Computed values

Fr2Na3ICl4 [Cm]
functional: r²SCAN
elastic Debye temperature θD: 132.0 K

Y2TeSeH2 [P-6m2]
functional: GGA-PBEsol
elastic Debye temperature θD: 410.8 K

MoGeO2 [C2/m]
functional: HSE
elastic Debye temperature θD: 517.7 K

Ti2NbAl5 [Pmm2]
functional: HSE
elastic Debye temperature θD: 599.1 K

V5Pt [Cmmm]
functional: GGA-PBEsol
elastic Debye temperature θD: 447.1 K

BaZnSi [P-6m2]
functional: HSE
elastic Debye temperature θD: 294.4 K

Na2CdGeSe4 [I-42m]
functional: GGA-PBEsol
elastic Debye temperature θD: 182.8 K

Si3CSn2 [Imm2]
functional: PET-OMAD-S (machine-learned potential)
elastic Debye temperature θD: 317.4 K

MoIr2Zn [P4/mmm]
functional: HSE
elastic Debye temperature θD: 415.4 K

Ga2In2As2PSb [P2]
functional: SevenNet-l3i5 (machine-learned potential)
elastic Debye temperature θD: 248.0 K

AgCdAlSe3 [Cm]
functional: GGA-PBEsol
elastic Debye temperature θD: 201.3 K

ZrPdSi [P-6m2]
functional: HSE
elastic Debye temperature θD: 409.1 K